DFT results

[PBEsol+U] NiBi₂PbO₆ in R3, rhombohedral: largest spin moment on one atom = 1.716 μB
[DFT (PBE)] InAlO₃ in R3m, rhombohedral: lattice constant a = 5.256 Å, lattice constant c = 6.777 Å, density = 5.832 g/cm³, mean distance to the nearest neighbour = 1.921 Å
[r²SCAN+D3(BJ)-ATM] MoNbS4 in P-6m2: density of states within about 0.2 eV of the Fermi level = 0.426 states/eV per atom
[DFT-LDA] ScBN₂ in C2/m, monoclinic, (001) in-plane biaxial strain of +2.4%: theoretical band gap = 0.00 eV
[DFT (PBE)] RhCu in Pm3̄m, cubic: formation energy = 0.16 eV/atom
[PBE0@PBE] reidite (ZrSiO₄), +2% biaxial strain parallel to (100), zero out-of-plane strain: theoretical smallest direct gap = 7.123 eV
[PBEsol+D3] Mg5ZnO6 in C2/m, -3% biaxial strain in the (001) plane: volume = 8.9 Å³/atom
[r2SCAN meta-GGA] LaInN₂ in P4/mmm, tetragonal, under an applied pressure of 12 GPa: volume = 14.8 Å³/atom
[PET-MAD-S 1.6 (machine-learned potential)] Sr₂PbTi₃O₉ in P4/mmm, tetragonal, (001) in-plane biaxial strain of +0.5%: volume = 12.1 Å³/atom
[MACE-MPA-0 (machine-learned potential)] CdZrN₂ in R3̄m, rhombohedral, with the lattice vectors of SrZrN₂: lowest optical phonon at the zone centre (negative if imaginary) = -145.0 cm⁻¹
[DFT (PBEsol)] α-Si3N4 in P31c: mean electron effective mass = 0.69 m_e; vs expt.: Si3N4 (amorphous): electron mass 0.5 m_e (film, approximate value)
[DFT (PBE)] HfVS4, sheet, -1.6% uniaxial strain in its plane, at right angles to a shortest lattice vector: density of states within about 0.2 eV of the Fermi level = 0.498 states/eV per atom, spin polarisation near the Fermi level = 93.76 %, largest spin moment on one atom = 1.031 μB, energy relative to the unstrained cell = 2.169 meV/atom, uniaxial stress, positive in tension = -1.161 N/m